First-principles data

compound & space group & system & method & remark & result \\
\hline
Ni2B2ClF9 & P1 & far pair & r2SCAN+rVV10 & not the ground state & net spin magnetisation per cell 8 μB; highest spin moment of any atom 1.762 μB; E(pair) − E(isolated defects) 0.405 eV \\
RuAl2 & I4/mmm & Sb substituting for Ru, 1 in 9 & DFT-PBEsol & doubtful: the moment doesn't fit the electron count, so bands are partly filled on this k-mesh & net spin magnetisation per cell 0.628 μB; highest spin moment of any atom 0.134 μB \\
Ca$_2$CrO$_7$P & Cm, No. 8 & neutral missing Ca atom, 33-atom simulation cell & r2SCAN+rVV10 & - & net spin magnetisation per cell 1 μB; highest spin moment of any atom 0.672 μB \\
post-perovskite GeMnO$_3$ & - & neutral antisite Ge on the Mn sublattice, 30-atom simulation cell & DFT-PBEsol & not the ground state & net spin magnetisation per cell 25 μB; highest spin moment of any atom 4.453 μB \\
rhombohedral LaAlO3 & R-3c & Pb substituting for Al, 25% Pb & vdW-DF-cx & doubtful: the moment doesn't fit the electron count, so bands are partly filled on this k-mesh & net spin magnetisation per cell 0.533 μB; highest spin moment of any atom 0.135 μB \\
AlIn$_4$Sb$_5$ & I$\bar{4}$, No. 82 & Ti incorporated on the Al sublattice, sublattice concentration 1/4 & r2SCAN+D3(BJ)-ATM & - & net spin magnetisation per cell 1 μB; highest spin moment of any atom 0.940 μB \\
Mg$_2$O$_4$SnZn & Pmm2, No. 25 & Cu incorporated on the Zn sublattice, sublattice concentration 1/4 & rVV10 & - & net spin magnetisation per cell 1 μB; highest spin moment of any atom 0.429 μB \\
Cl$_2$OPd$_2$ & I4$_1$/amd, No. 141 & neutral missing Cl atom, 30-atom simulation cell & DFT (LDA) & doubtful: the moment doesn't fit the electron count, so bands are partly filled on this k-mesh & net spin magnetisation per cell 0.517 μB; highest spin moment of any atom 0.145 μB \\
β-NaFeO2-type MgN$_2$Si & - & Sb incorporated on the Mg sublattice, sublattice concentration 1/8 & TPSS & - & net spin magnetisation per cell 1 μB; highest spin moment of any atom 0.275 μB \\
triclinic CaO$_5$Si$_2$ & - & vanadium incorporated on the Si sublattice (site 5 of 5), sublattice concentration 1/8 & r2SCAN+rVV10 & - & net spin magnetisation per cell 1 μB; highest spin moment of any atom 0.771 μB \\
CsHNaP & P3m1, No. 156 & Ge incorporated on the P sublattice, dopant: Ge, 25% & TM & - & net spin magnetisation per cell 1 μB; highest spin moment of any atom 0.282 μB \\
AgO$_{21}$Ti$_7$Zn$_6$ & R3, No. 146 & distant dopant pair & DFT (r2SCAN) & - & net spin magnetisation per cell 2 μB; highest spin moment of any atom 0.722 μB; E(pair) − E(isolated defects) -0.282 eV \\
ceria (CeO$_2$) & Fm$\bar{3}$m, No. 225 & C incorporated on the O sublattice, dopant: C, 3.85% & SCAN+rVV10 & - & net spin magnetisation per cell 2.001 μB; highest spin moment of any atom 0.740 μB \\
Ag$_4$SSe & P4mm, No. 99 & Pb incorporated on the Ag sublattice, sublattice concentration 1/16 & BLYP & doubtful: the moment doesn't fit the electron count, so bands are partly filled on this k-mesh & net spin magnetisation per cell 0.778 μB; highest spin moment of any atom 0.244 μB \\
BrCaO & C2/m, No. 12 & neutral H interstitial, 24-atom simulation cell & r2SCAN+D4 & - & net spin magnetisation per cell 0.983 μB; highest spin moment of any atom 0.088 μB \\
NaO$_8$Rb$_3$W$_2$ & P$\bar{3}$m1, No. 164 & H incorporated on the O sublattice (2-fold site), sublattice concentration 1/16 & DFT-PBEsol & - & net spin magnetisation per cell 1 μB; highest spin moment of any atom 0.242 μB \\